Calculated properties

Formula  Case  Functional  ⟨d_NN⟩ [angstrom]  z_max − z_min of the atomic positions [angstrom]  a [angstrom]  b-axis length [angstrom]  Average distance from Se to its 3 nearest neighbors [angstrom]  Average distance from S to its 3 nearest neighbors [angstrom]
Sc2Sb2SeS3Te2  free-standing 2D crystal  DFT (PBE)  2.697  6.707  4.014  6.946  2.792  2.575